First-principles data

formula; space group; system; functional; result
(110) monoclinic CaLi2I4 surface; C2/m; thickness t = 8.6 Å; r²SCAN; γ_surf 0.2 J/m^2
(100) tetragonal Ag3MnSe4 surface; I-42m; thickness t = 14.6 Å; GGA-PBEsol; γ_surf 0.2 J/m^2
Al2SbP; P-4m2; -; GGA-PBEsol; V/N 25 Å³/atom
NbW3C4; Fmm2; -; GGA-PBEsol; calculated band gap 0.0 eV